RPBE on r2SCAN geometries run on W [No. 229], vanadium on the tungsten sublattice at the γus configuration for (110) slip by 1/2[1-11] (remark: not checked against measurements) finished: E_seg at the site nearest the fault plane, negative for binding = 0.051 eV, segregation energy at the lowest-energy site near the fault (negative = bound) = 0.022 eV
DFT (LDA) run on bilayer van der Waals heterostructure of SnS2 on H-MoTe2 in the antiparallel AbA BaC configuration, stacking written from the bottom layer up, anion sites capitalized, lattice mismatch fully accommodated by strain (remark: not checked against measurements) finished: vertical separation between the closest atomic planes of neighboring layers = 2.974 angstrom, dipole potential step (upper vacuum relative to lower vacuum) = -223.4 mV, interlayer shear mode (SM) frequency for rigid layers = 23.0 1/cm, ω_LBM (rigid layers) = 33.6 1/cm
HSE06 on r2SCAN geometries run on low-density amorphous InGaZnO4 (4.75 g/cm³), O atom (neighbours Zn at 1.94 Å (which has 4 O), Zn at 1.95 Å (4 O), In at 2.03 Å (5 O); 2.83 Å from the defect) at an O vacancy holding one H (charge -1; as H on metal; the missing O was bonded to 1 In, 1 Ga and 1 Zn; nearest metals Zn at 1.6 Å, Ga at 2.0 Å, In at 2.5 Å, Ga at 3.2 Å and Zn at 3.7 Å) (remark: such values missed their lab check; a learned potential made the glass; metals trap two of the electrons, and in HSE06 such forms are almost never as stable as charge +1; the sign means little, as η is near 1) finished: ¹⁷O quadrupolar coupling constant C_Q = 4.14 MHz, electric-field-gradient (EFG) asymmetry η = 0.99
ωB97M-V//PBE0-D3(BJ) run on the gas-phase reaction Ir(iPr-amd)(CO)2 + H2 → IrH(CO)2 + HiPr-amd, iPr-amd: N,N'-diisopropylacetamidinato (remark: not checked against measurements) finished: reaction enthalpy change, ΔH_rxn (298 K) = 178.5 kJ mol⁻¹, ΔG (298 K, 1 bar) = 155 kJ mol⁻¹, ΔG (500 K, 1 bar) = 137 kJ mol⁻¹, ΔG (700 K, 1 bar) = 120 kJ mol⁻¹
HSE06 + transition-state theory with a kT/h prefactor run on trivalent Si center back-bonded to two Si atoms and one O atom near the Si(001)/SiO2 interface, 1.2 Å into the Si from interface 1, total charge 0, reaction: Si-H + HF → Si-F + H2 (remark: one path at one site in one model; not checked against measurements) finished: log10 of the ZPE-corrected reverse rate constant in s⁻¹ at 125 °C = -17.7, log10 of the ZPE-corrected reverse rate constant in s⁻¹ at 400 °C = -5.0
a mean-field microkinetic model on rev-vdW-DF2 (worse than guessing on published processes) run on thermal ALD of Al3Ta on Al-terminated Al3Ta(110) from TaCp(CO)4, then Al(CH3)3, doses: 10 Pa for 2 s then 100 Pa for 10 s, with 5 s purges (remark: this model missed its lab check; the model has no sink for the precursor's carbon, so any that stays limits growth; no growth of Al3Ta, with solid TaC favoured; that may be false, as this functional puts deposition too far uphill) finished: net Al loading per cycle at T = 100 °C = 0.00 atoms/nm², net Ta loading per cycle at T = 100 °C = 0.00 atoms/nm², net Al loading per cycle at T = 200 °C = 0.00 atoms/nm², net Ta loading per cycle at T = 200 °C = 0.00 atoms/nm²
r2SCAN+rVV10 run on clean (110) surface of NiAl, C atom (in CH3Cl2Si; bonded to 3 H and Si) of reacted SiMeCl3 (split into CH3Cl2Si (on Ni) and Cl (on Al and Ni)), adsorbed at a surface density of 1.08 × 10¹⁴ per cm² (remark: other products may be lower) finished: d_C-H = 1.09 angstrom, d_C-Si = 1.86 angstrom, z − z(top heavy atom of the adsorbate-free surface) = 3.3 angstrom
PBEsol on HSE06 geometries run on α-Al2O3, vacancy–fluorine complex (V_Al–F_O), charge -1, spin 1/2, about C1 symmetry, nucleus: Al with 6 O at 1.82 to 2.01 Å, 1.87 Å from the atom with the most spin (remark: the isotropic part lacks core polarization) finished: a_iso(²⁷Al) = -15.5 MHz, ²⁷Al anisotropic hyperfine constant b (A∥ = a + 2b) = 0.86 MHz
PBEsol on r2SCAN+rVV10 geometries run on Hf in place of Zr at the 180° domain wall on (100) in polar orthorhombic (Pca21) Hf0.5Zr0.5O2, with the tetragonal pattern kept and the polar layers in register, cations ordered in planes that alternate along c, charge 0, defect at (0.5, 0, 0.5) of the non-polar parent's cell, one defect per 51 Å² of wall (remark: not checked against measurements) finished: magnitude of the energy change of the defect from one domain to the other = 0.000 eV
unimolecular rate theory on ωB97M(2)//PBE0-D3(BJ) run on gaseous CHCCHCCCHCHO, 10 Pa in N2 carrier gas at 100 Pa (remark: the same calculation in ωB97M-V missed its lab check on main-group rates; faster routes may be missing) finished: log10(k_max / s⁻¹) for total one-step unimolecular decomposition at 100 °C, with k_max an upper bound = -25.4, log10(k_max / s⁻¹) for total one-step unimolecular decomposition at 200 °C, with k_max an upper bound = -16.4, log10(k_max / s⁻¹) for total one-step unimolecular decomposition at 300 °C, with k_max an upper bound = -10.3, log10(k_max / s⁻¹) for total one-step unimolecular decomposition at 400 °C, with k_max an upper bound = -5.9, temperature at which the maximum estimate of the total one-step unimolecular dissociation rate reaches 0.01 s⁻¹ = 525 °C
DD-PBE0 on r2SCAN geometries run on interstitial Mg in organosilicate glass (SiCOH), CH3/Si = 1/3, averaged over the lowest-energy site in each cell (remark: not checked against measurements; the glass is a bond-switching model) finished: (0/2+) CTL above the VBM = 5.86 eV
r2SCAN+rVV10 run on H-terminated 4H-SiC(0001) (one H per surface Si atom), etch step (*C)3SiH + HCl(g) → (*C)3SiCl + H2(g) (HCl replacing H), 0.98 nm² surface cell (remark: on the hexagonally stacked one of this polytype's two terraces) finished: E_HOMO (slab, before reaction, vs. vacuum) = -6.13 eV, lowest unoccupied orbital energy of the initial slab on the absolute vacuum scale = -3.29 eV, dipole change Δμ per cell along the outward surface normal (TS minus starting surface) = -0.26 e Å
G0W0 from r2SCAN + r2SCAN relaxation energies run on B4C [No. 8], chromium at an interstitial site (remark: a lower state may be missing; less sure for a partly filled d or f shell; the host's gap may be too narrow; not converged with the cell's size; not checked against measurements) finished: (0/+) CTL above the VBM = 1.66 eV, (-/0) CTL above the VBM = 3.02 eV, (2-/-) CTL above the VBM = 3.34 eV
rev-vdW-DF2 on r2SCAN+rVV10 geometries run on one F atom on free-standing pristine monolayer 1H-WS2 (remark: r2SCAN+rVV10 missed the one such barrier measured; the atom probably desorbs more easily than it passes; partly strain, at r2SCAN+rVV10's lattice constant) finished: energy barrier for passing through the sheet from the landing site = 3.43 eV
PBE0-D3(BJ)//ωB97X-D3(BJ) run on gas-phase conversion of MoOCl3 to MoO(SiH3)Cl2 via silylation by SiH4 with release of HCl (remark: not checked against measurements) finished: enthalpy change from reactants to products at 298 K = 54.9 kJ mol⁻¹
transition-state theory on rev-vdW-DF2//r2SCAN+rVV10 run on bare Mo(110) surface, MoO2Cl2 adsorbed on a full inhibitor layer of butanoic acid (bound by nPrCOOH → C4H7O* + O* + ½ H2; 3.9 per nm²), less one molecule per cell,, 1.54 nm² supercell (remark: not checked against measurements; with estimated vibrations) finished: Arrhenius activation energy for molecular desorption (400 °C) = 2.23 eV, log10 k_des (k_des in s⁻¹) for desorption of the intact molecule at 250 °C = -3.4, log10 k_des (k_des in s⁻¹) for desorption of the intact molecule at 400 °C = 1.5, log10 k_des (k_des in s⁻¹) for desorption of the intact molecule at 550 °C = 4.5